Computed values

MoPd₃Pt₁₂ intermetallic in P4/mmm by DFT (r2SCAN) -> (ρλ)_max (worst transport axis) 17.7 ×10⁻¹⁶ Ω m², transport spin polarisation -1 %
Sc₅Pt₃ intermetallic in P6₃/mcm by DFT (r2SCAN) -> (ρλ)_max (worst transport axis) 27.2 ×10⁻¹⁶ Ω m²
MoNi₄Pt₃ intermetallic in I4/mmm by DFT (r2SCAN) -> (ρλ)_max (worst transport axis) 13.0 ×10⁻¹⁶ Ω m²
tungsten aluminum germanide W₂AlGe₃ in P4mm by DFT (r2SCAN) -> (ρλ)_max (worst transport axis) 39.3 ×10⁻¹⁶ Ω m²
Ru₃PdAl₄ intermetallic in Pmmm by DFT (r2SCAN) -> (ρλ)_max (worst transport axis) 15.8 ×10⁻¹⁶ Ω m²
HfTaFe intermetallic in I4mm by DFT (r2SCAN) -> (ρλ)_max (worst transport axis) 12.7 ×10⁻¹⁶ Ω m², transport spin polarisation 9 %
Mg₄In₃ intermetallic in I4/mmm by DFT (r2SCAN) -> (ρλ)_max (worst transport axis) 14.7 ×10⁻¹⁶ Ω m²
Fe₄Rh₃ intermetallic in I4/mmm by DFT (r2SCAN) -> (ρλ)_max (worst transport axis) 19.5 ×10⁻¹⁶ Ω m², transport spin polarisation 52 %
ZrFeZn₂ intermetallic in Cmcm by DFT (r2SCAN) -> (ρλ)_max (worst transport axis) 20.1 ×10⁻¹⁶ Ω m²
LiMgPd₄Sn₂ intermetallic in R-3m by DFT (r2SCAN) -> (ρλ)_max (worst transport axis) 10.7 ×10⁻¹⁶ Ω m²
strontium rhodium silicide Sr₂Rh₂Si in C2/c by DFT (r2SCAN) -> (ρλ)_max (worst transport axis) 60.0 ×10⁻¹⁶ Ω m²
TaNiRuPt intermetallic in Pmmm by DFT (r2SCAN) -> (ρλ)_max (worst transport axis) 24.3 ×10⁻¹⁶ Ω m², transport spin polarisation -28 %
Zr₄NbAl₃ intermetallic in P4/mmm by DFT (r2SCAN) -> (ρλ)_max (worst transport axis) 77.9 ×10⁻¹⁶ Ω m²
nickel tin silicide Ni₆Sn₂Si in P-62m by DFT (r2SCAN) -> (ρλ)_max (worst transport axis) 24.2 ×10⁻¹⁶ Ω m²
NiAs-type CoS in P63/mmc by DFT (r2SCAN) -> (ρλ)_max (worst transport axis) 28.0 ×10⁻¹⁶ Ω m²
BaLaPt₂ intermetallic in P4/mmm by DFT (r2SCAN) -> (ρλ)_max (worst transport axis) 23.0 ×10⁻¹⁶ Ω m²